solid Ir(C6H8)(C5H4Me) (C6H8 has SMILES C1=CCCC=C1), molecular crystal, space group P21/c, 4 formula units per primitive cell
functional: rev-vdW-DF2
⟨Ir–C⟩: 2.197 Å
shortest intermolecular C···H distance: 2.74 Å
shortest intermolecular H···H distance: 2.27 Å
shortest intermolecular C···C distance: 3.54 Å
shortest intermolecular Ir···C distance: 4.24 Å